compound; space group; theory; result
BaMg2O7Ti2; Imm2, No. 44; r2SCAN; "mean Bader atomic volume of barium 21.0 Å3; mean Bader atomic volume of magnesium 4.5 Å3; mean Bader atomic volume of titanium 7.0 Å3; mean Bader atomic volume of oxygen 13.4 Å3"
NaSeTl; Pnma, No. 62; r²SCAN+rVV10; "mean Bader atomic volume of sodium 9.8 Å3; mean Bader atomic volume of thallium 33.4 Å3; mean Bader atomic volume of selenium 40.3 Å3"
Br6GaSnY; P42nm, No. 102; r²SCAN+rVV10; "mean Bader atomic volume of yttrium 15.0 Å3; mean Bader atomic volume of gallium 23.0 Å3; mean Bader atomic volume of tin 23.6 Å3; mean Bader atomic volume of bromine 41.0 Å3"
Cu3Te4Ti; P-43m, No. 215; r²SCAN+rVV10; "mean Bader atomic volume of copper 16.1 Å3; mean Bader atomic volume of titanium 11.2 Å3; mean Bader atomic volume of tellurium 35.4 Å3"
BaIrSr2; Cmcm, No. 63; r²SCAN+rVV10; "mean Bader atomic volume of barium 39.2 Å3; mean Bader atomic volume of strontium 32.5 Å3; mean Bader atomic volume of iridium 47.1 Å3"
Ge2Hf2Ir; C2/m, No. 12; r2SCAN; "mean Bader atomic volume of hafnium 14.4 Å3; mean Bader atomic volume of iridium 22.1 Å3; mean Bader atomic volume of germanium 18.7 Å3"
Ni2In-type BaH2; -; r2SCAN; "mean Bader atomic volume of barium 26.4 Å3; mean Bader atomic volume of hydrogen 12.4 Å3"
AuCa2Pt4Si3; P-4m2, No. 115; r2SCAN; "mean Bader atomic volume of calcium 12.9 Å3; mean Bader atomic volume of platinum 24.3 Å3; mean Bader atomic volume of gold 20.7 Å3; mean Bader atomic volume of silicon 12.6 Å3"
Br11Pa2Rb; I4/mcm, No. 140; r²SCAN+rVV10; "mean Bader atomic volume of rubidium 30.2 Å3; mean Bader atomic volume of protactinium 19.1 Å3; mean Bader atomic volume of bromine 40.3 Å3"
CaMg11Pd; C2/m; r2SCAN; "mean Bader atomic volume of calcium 17.2 Å3; mean Bader atomic volume of magnesium 15.4 Å3; mean Bader atomic volume of palladium 72.7 Å3"
MgPd6Y5; Immm, No. 71; r2SCAN; "mean Bader atomic volume of yttrium 15.2 Å3; mean Bader atomic volume of magnesium 7.1 Å3; mean Bader atomic volume of palladium 27.5 Å3"
Ce2N6ReTi; P21/c, No. 14; r2SCAN; "mean Bader atomic volume of cerium 15.7 Å3; mean Bader atomic volume of titanium 7.2 Å3; mean Bader atomic volume of rhenium 9.8 Å3; mean Bader atomic volume of nitrogen 11.7 Å3"
AlMn4Mo; F-43m, No. 216; r2SCAN; "mean Bader atomic volume of molybdenum 17.8 Å3; mean Bader atomic volume of manganese 13.0 Å3; mean Bader atomic volume of aluminum 10.4 Å3"
Bi2O7Y2; P21, No. 4; r2SCAN; "mean Bader atomic volume of yttrium 12.9 Å3; mean Bader atomic volume of bismuth 15.5 Å3; mean Bader atomic volume of oxygen 14.5 Å3"
Mg2CdO2(SO4); P-1; r2SCAN; "mean Bader atomic volume of magnesium 5.1 Å3; mean Bader atomic volume of cadmium 16.0 Å3; mean Bader atomic volume of sulfur 3.4 Å3; mean Bader atomic volume of oxygen 15.0 Å3"
C16H14BrNO2S2; P-1, No. 2; r²SCAN+rVV10; "mean Bader atomic volume of carbon 10.0 Å3; mean Bader atomic volume of hydrogen 6.4 Å3; mean Bader atomic volume of oxygen 13.7 Å3; mean Bader atomic volume of nitrogen 22.2 Å3; mean Bader atomic volume of sulfur 26.1 Å3; mean Bader atomic volume of bromine 34.1 Å3"